[r2SCAN+rVV10] beta-NaVO3 (space group Pnma): self-trapping energy E_ST for electrons = 0.55 eV, energy of the self-trapped electron level below the conduction band edge = 1.34 eV, V-site electron polaron level below the conduction band edge = 1.34 eV
[r²SCAN] alpha-Sn2Bi2O7 (space group Cc) (remark: no self-trapped carrier was found): self-trapping energy E_ST for electrons = 0.00 eV